LAK run on Ag2SiS3 [P21/c] finished: theoretical min. direct gap = 2.394 eV
GW (G₀W₀@PBEsol) run on RbLiSnF6 [P312] finished: theoretical min. direct gap = 9.959 eV
PBE0 run on AuAlS2 [I-42d] finished: theoretical min. direct gap = 2.314 eV
GW (G₀W₀@r2SCAN) run on ethanedinitrile [Pbca], +2% biaxial strain in the (001) plane finished: theoretical min. direct gap = 9.194 eV
optB88-vdW run on marcasite iron disulphide [Pnnm] finished: theoretical min. direct gap = 1.242 eV
r2SCAN0 run on Mg8SeTe7 [Pmm2], +4.5% uniaxial strain along [010], other dimensions held finished: theoretical min. direct gap = 3.760 eV
rSCAN run on MgZrIrAl [F-43m] finished: theoretical min. direct gap = 1.685 eV
HSE06+D3(BJ) run on C4F12O5Sb2 [C2/c], at 4 GPa finished: theoretical min. direct gap = 6.223 eV
optB88-vdW run on Pb2Sb2S3Po2 [P-3m1] (remark: doubtful: the gap is so narrow that the bands may be crossed or inverted) finished: theoretical min. direct gap = 0.075 eV
HSE06+D3 run on Ge2H2Cl4 [P21/c] finished: theoretical min. direct gap = 5.545 eV
rVV10 run on SbPOCl8 [Pnma], at 1 GPa finished: theoretical min. direct gap = 1.449 eV
HSEsol run on NaYSn2O6 [P4/mmm] finished: theoretical min. direct gap = 4.115 eV
DD-RSH-CAM run on C6HBr2N3O6 [C2], at 4.5 GPa finished: theoretical min. direct gap = 4.253 eV
HSE06 hybrid DFT run on CsKCdPb [Ama2] finished: theoretical min. direct gap = 0.703 eV
HSE06 hybrid DFT run on InPF6 [R-3] finished: theoretical min. direct gap = 6.062 eV, harmonic average of the effective mass of holes over crystal directions = 3.709 mₑ
DFT-LDA run on 2H-tungsten telluride, -0.75% uniaxial strain along [11-20] finished: theoretical min. direct gap = 0.984 eV